DFT results

1. cubic Pd₃Sn in Fm3̄m: optB88-vdW density of states within about 0.2 eV of the Fermi level 0.419 states/eV per atom, mean Fermi velocity 8.349 10⁵ m/s
2. rhombohedral PdCo₃GeSi₃ in R3, at 5 GPa: MS-B86bl volume 11.5 Å³/atom
3. tetragonal Ti₂Co₄GaAl in P4/mmm: LDA (remark: doubtful: it includes the strain energy of another functional's geometry) formation energy -0.54 eV/atom
4. α-AgGaO₂ in R3̄m, uniaxial strain ε = -0.8% along [0001]: r²SCAN (remark: doubtful) hole mass (harmonic mean over directions) 0.707 m_e
5. cubic Mn₃Ga in Fm3̄m: PET-OMat-S (machine-learned potential) (remark: not the ground state) volume 12.1 Å³/atom
6. Li2BeSnSe4 in I-4, at 0.5 GPa: GLLB-SC (remark: doubtful) electron effective mass 0.37 m_e
7. InAl3Sb2As2 in R3m, -2.25% biaxial strain in the (0001) plane, other dimensions held: r²SCAN energy relative to the unstrained cell 13.08 meV/atom, mean in-plane stress, positive in tension -3.557 GPa
8. rhombohedral Cd₂InSbO₆ in R3: PBEsol elastic constant C13 105.2 GPa, elastic constant C33 181.9 GPa, elastic constant C44 61.88 GPa, Poisson's ratio (Hill average) 0.320, longitudinal speed of sound in a polycrystal 5.719 km/s, transverse speed of sound in a polycrystal 2.940 km/s
9. tetragonal Cr₃Al₄ in I4/mmm: PET-OMat-S (machine-learned potential) formation energy -0.11 eV/atom
10. Mo3Al4 in I4/mmm: PBEsol+DMFT largest lasting moment of a d shell in the paramagnet 0.356 μB, largest instantaneous moment of a d shell 1.801 μB, mass enhancement of the quasiparticles 1.172
11. V3Ta5 in P4/mmm: r2SCAN-L density of states within about 0.2 eV of the Fermi level 1.642 states/eV per atom
12. D024 ZrPd₃: MACE-MPA-0 (machine-learned potential) (remark: without LO-TO splitting) highest zone-center phonon 206 cm-1